DFT results

At the DFT (r2SCAN) level, HfZrO4 [I41md] shows a maximum e33 over all directions of 0.02 C/m2, a largest longitudinal piezoelectric charge coefficient of 0.1 pC/N, a largest shear piezoelectric strain coefficient of 0.1 pC/N, an absolute hydrostatic piezoelectric constant dh of 0.1 pC/N, a maximum longitudinal piezoelectric voltage coefficient of 0.2 mV m/N and a largest squared thickness coupling factor of 0.0 %.

According to DFT (r2SCAN), hexagonal Sn3Zn2O8 [P63mc] has a maximum e33 over all directions of 0.24 C/m2, a largest longitudinal piezoelectric charge coefficient of 2.3 pC/N, a largest shear piezoelectric strain coefficient of 5.2 pC/N, an absolute hydrostatic piezoelectric constant dh of 1.4 pC/N, a maximum longitudinal piezoelectric voltage coefficient of 23.7 mV m/N and a largest squared thickness coupling factor of 0.3 %.